Calculated properties

crystal  functional  remark  energy change on segregation from the lowest-energy site in bulk Ir (negative if energetically favourable) [eV]
C diffusion along the Σ9 (114)[1-10] symmetric tilt grain boundary in fcc Ir  r²SCAN  this method missed its lab check  -1.83